Simulation summary

Mg3RhCd2 (P4/mmm) by PBEsol -> calculated band gap 0.00 eV
rhombohedral SnHgPb₃Te₅ (R3m) by SG4 -> calculated band gap 0.00 eV